Ni3AlBi (space group P-6m2) / DFT (LDA) / formation energy: 0.05 eV/atom
ScMg2TaO6 (space group Pmm2) / SevenNet-0 (machine-learned potential) / formation energy: -2.72 eV/atom
trigonal RuCoNiSi₆ (space group No. 156) / DFT-PBEsol / formation energy: -0.47 eV/atom
BaZrIr6Si4 (space group P6/mmm) / MACE-MPA-0 (machine-learned potential) / formation energy: -0.62 eV/atom
rhombohedral Ti₅SiN₈ (space group No. 166) / DFT-PBE / formation energy: -1.20 eV/atom
cubic PbSe (space group No. 221) / rev-vdW-DF2 / formation energy: -0.37 eV/atom; vs experiment: PbSe (Fm-3m): formation enthalpy = -102.9 kJ/mol (298 K)
Bi2RuAlO6 (space group P4/mmm) / DFT (r2SCAN) (remark: doubtful: it includes the strain energy of another functional's geometry) / formation energy: -1.53 eV/atom
AlVS4, sheet / SevenNet-0 (machine-learned potential) / formation energy: -0.80 eV/atom
rhombohedral Cs₂ZrBr₃I₃ (space group No. 160) / SevenNet-l3i5 (machine-learned potential) / formation energy: -1.58 eV/atom
KCuVN2 (space group P-4m2) / SevenNet-0 (machine-learned potential) / formation energy: -0.27 eV/atom
FePtNi6 (space group Cmcm) / DFT-PBEsol / formation energy: -0.06 eV/atom
orthorhombic Sr₂SeCl₂ (space group No. 72) / DFT-PBE / formation energy: -2.18 eV/atom